Simulation summary

1. defect of charge +2 consisting of holes self-trapped as a peroxide in an amorphous oxide of indium, gallium and zinc in the atomic ratio 2:1:2, on atoms within a few Å of an O site at the top of the valence band, originally bonded to In at 2.06 Å, In at 2.08 Å, Zn at 2.09 Å, Zn at 2.20 Å: hybrid DFT (HSE06) (remark: a learned potential made the glass; not checked against measurements, and a related check on crystals missed; one site in one model) (2+/0) defect level below the bottom of the conduction band 1.63 eV, (2+/0) defect level above the top of the valence band 0.63 eV
2. zincblende Si₀.₅Ge₀.₅ (No. 216), carbon interstitial, an ordered alloy, charge +1, C2v symmetry, atom: the defect's C, with 2 Si and 1 Ge as neighbours: DFT (r2SCAN) maximum eigenvalue of the atom's 3×3 on-site Hessian block (all other atoms frozen) 28.4 eV/Å², second-largest eigenvalue of the single-atom Hessian (all other atoms frozen) 20.5 eV/Å², self-force constant along the softest principal axis with the rest of the lattice frozen 3.50 eV/Å²
3. elementary step SiFI* → SiF* + I* on the Si-terminated (011) surface of MnP-type RhSi (axes b < a < c): RPBE//rev-vdW-DF2 activation barrier relative to the adsorbed reactant 0.34 eV
4. gas-phase reaction TiCl3(OiPr) → TiHCl3 + Me2CO: PBE0-D3(BJ) (remark: not checked against measurements) molar enthalpy of reaction, Δ_rH_m, at 298 K 248.7 kJ/mol, entropy of reaction, ΔS_rxn (T = 298 K, P = 1 bar) 173 J/(mol K)
5. elementary step cyclo[C(CHCH)CCCHCHCH]* + O* -> cyclo[C(CHC)CCCHCHCH]* + OH* on the Mo(321) surface: r2SCAN+rVV10//rev-vdW-DF2 (remark: not checked against measurements) ΔE_rxn (species adsorbed separately) 0.29 eV
6. Ag_3 cluster on the clean TiN(100) surface, best structure from the search, no reaction with the substrate: DFT (PBEsol) (remark: the same calculation in r2SCAN+rVV10 missed its lab check) binding energy per atom relative to isolated adatoms (positive = bound) 0.44 eV, ΔE for detaching one adatom to infinite separation on the surface 0.87 eV, energy per metal atom referenced to the bulk phase of the metal 1.19 eV, mean adsorption energy per atom relative to free atoms (positive = exothermic) 1.90 eV
7. c-Ge (Fd-3m) at a substitutional Al doping level of 6.8×10²⁰ cm⁻³ (atomic fraction 1.56%), neutral dopants on a regular lattice, r2SCAN cell of the dopant-free crystal, SOC off, L valley used for the CBM: HSE06 on r2SCAN geometries (remark: this method missed its lab check; the band edge that is followed isn't the host's outermost in this method) computed band gap change of the undoped host at the same hole concentration in a jellium background -0.015 eV
8. amorphous Ta₂O₅ surface bearing 4.7 OH groups per nm², reaction [C2H5O]* + Hf(NMe2)4 → NMe2* + [C2H5O]Hf(NMe2)3 (Hf(NMe2)4 = tetrakis(dimethylamido)hafnium) at a full inhibitor layer of ethanol (bound by EtOH + OH* → C2H5O* + H2O; 4.7 per nm²), 10 Pa gas pressure, 1.27 nm² cell: transition-state theory on rev-vdW-DF2//r2SCAN+rVV10 (remark: not checked against measurements; from a constrained structure, not a true saddle; in the adsorbed product the ligand only bridges to the surface; one patch of a glass that a learned potential made; the products lie above the transition state; the slab has a lower form; with estimated vibrations) log10 of the back-reaction rate constant in s⁻¹ at 250 °C 4.5
9. hydroxylated α-cristobalite SiO₂(101) (4.9 OH/nm², single silanols), etch step (*O)2SiF2 + COF2(g) → (*O)SiF3 + *OCOF (COF2 breaking the Si-O back bond; once the site has reacted with 1 HF), cell area 1.63 nm²: rev-vdW-DF2//r2SCAN+rVV10 (remark: r2SCAN+rVV10 missed its lab check on barriers) ΔE‡ relative to the adsorbed reactants 1.85 eV, transition state energy ETS referenced to the free reactants 1.49 eV, activation energy of the reverse reaction 1.62 eV
10. hydroxylated (010) face of beta-Ga₂O₃ bearing 5.8 terminal and 5.8 bridging OH groups per square nanometer, Cl atom (in Cl3Hf; bonded to Hf; one of 2 alike) of the adsorbed product of the step O-H* + HfCl4 → O-HfCl3* + HCl, coverage 0.73 × 10¹⁴ cm⁻²: HSE06 ΔSCF on r2SCAN+rVV10 geometries (remark: its lab check passed, but had no case like this; the product may have lower forms) Cl 2p3/2 binding energy (referenced to the vacuum level of the adsorbate-free surface, calibrated to one measured line) 203.81 eV
11. amorphous indium gallium zinc oxide with an atomic ratio of In:Ga:Zn = 2:1:1, O atom (bonded to 3 In; 3.44 Å from the defect) at an O vacancy (charge 0; the missing O was bonded to 1 In, 1 Ga and 1 Zn; nearest metals Ga at 1.5 Å, In at 1.9 Å, Zn at 2.5 Å, Ga at 3.4 Å and Zn at 3.5 Å): DFT (r2SCAN) (remark: not checked against measurements; a learned potential made the glass; with the core hole its sign may differ) initial-state chemical shift of the O 1s binding energy from its mean in the defect-free film -0.61 eV, initial-state ΔBE(O 1s) vs. the same atom without the defect -0.09 eV
12. gaseous Mo(OAc)2⁺, cation of: bis(acetato)molybdenum: ωB97M-V//ωB97X-D3(BJ) ground-state multiplicity 4
13. reaction Ru(CH3C(O)CC(CH3)O)(acac)(CO)2* → Ru(acac)(CO)2* + CH3C(O)CC(CH3)O* on Al-terminated RuAl(100), acac: acetylacetonate: harmonic transition-state theory on rev-vdW-DF2 (remark: this method missed its lab check on barriers; the barrier may be too low, as DFT didn't follow the whole path) log10 of the backward rate constant in site⁻¹ s⁻¹ at 300 °C and unit coverages -0.9
14. alpha-Al₂O₃ (No. 167), hydrogen interstitial paired with a nitrogen dopant on an oxygen site, charge +1, spin 1/2, about C1 symmetry, nucleus: Al with 5 O at 1.83 to 1.94 Å, 1 N at 1.93 Å and 1 H at 2.06 Å, 1.93 Å from the atom with the most spin: PBEsol on HSE06 geometries e²qQ/h of ²⁷Al -4.76 MHz, Voronoi spin population of the atom 0.000 electrons
15. GaAs (No. 216), constant hydrostatic P = 8 GPa, tension ∥ [100], other σij relaxed, σ and ε referenced to the state under P alone: DFT (r2SCAN) tensile stress (true) at 1% extension 0.94 GPa, tensile stress (true) at 2.5% extension 2.43 GPa, tensile stress (true) at 5% extension 5.04 GPa, tensile stress (true) at 7.5% extension 7.84 GPa, tensile stress (true) at 10% extension 10.7 GPa, tensile stress (true) at 12.5% extension 13.7 GPa
16. Zr5CuSb3 (P63/mcm), r2SCAN structure: hybrid DFT (HSE06) ballistic conductance per unit area across the (0001) plane 0.460 ×10¹⁵ S/m², ballistic conductance per unit area across the (101̄0) plane 0.215 ×10¹⁵ S/m², ballistic conductance per unit area across the (112̄0) plane 0.219 ×10¹⁵ S/m², ballistic conductance per unit area across the (101̄1) plane 0.394 ×10¹⁵ S/m²
17. amorphous oxide of In and Zn in the atomic ratio 1:3, O atom (bonded to 3 In and 1 Zn; 3.70 Å from the defect) at an O vacancy (charge +2; the missing O was bonded to 1 In and 3 Zn; nearest metals Zn at 2.0 Å, Zn at 2.3 Å, In at 2.6 Å, Zn at 2.7 Å and Zn at 3.3 Å): HSE06 on r2SCAN geometries (remark: such values missed their lab check; a learned potential made the glass) C_Q (e²qQ/h) of ¹⁷O 2.71 MHz
18. CH₃ adsorbed on Ir(111) with an F precoverage of 13.6 nm⁻², supercell area of 1.03 nm²: rev-vdW-DF2 net adsorbate charge (Bader partitioning of the electron density) 0.16 e, Δφ on adsorption -0.36 eV, highest harmonic wavenumber of the adsorbate 3043 cm-1
19. amorphous Si3N4 with 4.3 NH2 and 4.3 NH per nm², etch step (*N)2(*NH)SiF + HF(g) + H2O(g) → (*N)(*NH)SiF2 + *NH + H2O(g) (HF breaking the Si-N back bond (to *N), with H2O as the proton's relay), at the Si that starts bonded to F at 1.61, N at 1.70, N at 1.78 and N at 1.82 Å, whose 1.78 Å bond breaks, 1.16 nm² cell: r2SCAN+rVV10 (remark: one patch of a glass that a learned potential made; one site of one small amorphous model; the surface is metastable, as it has a lower form) ZPE correction to the activation energy from the adsorbed state -0.05 eV, ZPE correction to the transition-state energy relative to the separated reactants 0.14 eV, zero-point energy correction to the co-adsorption energy of the two reactant molecules 0.19 eV
20. perovskite-phase SrTiO₃ with Zr occupying 1 of the Ti sites in 4 formula units, epitaxial (001) film, +1% in-plane biaxial strain, P1 symmetry: r2SCAN+rVV10 (remark: not checked against measurements; for one orientation of the dopants) computed band-gap energy 2.93 eV
21. splitting of adsorbed CH₄ into adsorbed CH₃ and one hydrogen adatom on the nitrogen-terminated (101̄1) plane of epsilon-phase TaN: harmonic transition-state theory on r2SCAN+rVV10//rev-vdW-DF2 (remark: the same calculation in rev-vdW-DF2 missed its lab check on barriers) log10 of the rate constant of the forward reaction in s⁻¹ at 200 °C 10.2, log10 of the rate constant of the forward reaction in s⁻¹ at 300 °C 10.5, log10 of the rate constant of the forward reaction in s⁻¹ at 400 °C 10.8, log10 of the backward rate constant in site⁻¹ s⁻¹ at 300 °C and unit coverages 2.5, common logarithm of the reaction probability per molecule striking the surface from the gas at 300 °C -0.1
22. Gd/Ta co-doped tetragonal HfO₂ (P42/nmc) with 12.5% Gd and 12.5% Ta on the cation sites, unstressed, disorder represented by a single Hf₂₄Gd₄Ta₄O₆₄ quasirandom cell: hybrid DFT (HSE06) (remark: not checked against measurements; the tetragonal cell is distorted, and is tetragonal only on average) orientationally averaged ε∞ 4.47
23. Si(111) with a full monolayer of H in on-top sites, band of the Si-H stretch of SiH bonded to three Si (5 modes per cell) at the reacting site before the step Si-H* + SiMe3(NMe2) → Si-SiMe3* + HNMe2, 1.2 nm² surface cell: r2SCAN+rVV10 harmonic wavenumber of the lowest mode in the band 2144 cm-1, harmonic wavenumber of the highest mode in the band 2151 cm-1
24. W(110) bearing 0.9 terrace F per nm², etch step *WF2 + *F → WF3(g) (the W is an adatom, and takes F from the terrace), 1.13 nm² supercell: rev-vdW-DF2//r2SCAN+rVV10 (remark: not checked against measurements) reaction energy excluding product desorption 0.05 eV